First-principles data

formula & symmetry & case & functional & work function Φ [eV] \\
\hline
TaNb2C3 & Immm & (010) surface, 9.0 Å film & DFT (PBE) & 3.52 \\